Pca2_1 Hf0.5Zr0.5O2(001) ferroelectric capacitor with CoSi2(110) top and bottom electrodes in short circuit, 8 cation planes thick, ordered alloy, fluorite-type CoSi2 strained to fit the film, abrupt single-domain model, polarization counted from cubic fluorite, planes counted from the interface that the polarization points away from | r²SCAN+rVV10 (remark: not checked against measurements) | out-of-plane polar cation–anion displacement in cation layer 2: 0.31 Å | out-of-plane polar cation–anion displacement in cation layer 3: 0.31 Å | out-of-plane polar cation–anion displacement in cation layer 4: 0.32 Å | out-of-plane polar cation–anion displacement in cation layer 5: 0.33 Å | out-of-plane polar cation–anion displacement in cation layer 6: 0.33 Å | out-of-plane polar cation–anion displacement in cation layer 7: 0.32 Å
(3-aminopropyl)triethoxysilane adsorbed on Mo(110), with half a layer of O in threefold hollows (2×1), associative (non-dissociative) adsorption at 0.55 nm⁻² | r²SCAN+rVV10 (remark: not checked against measurements) | adsorption energy, defined as E(adsorbate/surface) − E(surface) − E(free adsorbate): -2.24 eV